Compound & Symmetry & Functional & Electron effective mass m* [mₑ] \\
\hline
AlGa5N6 & #65 & r2SCAN+D3(BJ)-ATM & 0.25 \\
BaSrNBr & R3m & LDA & 0.62 \\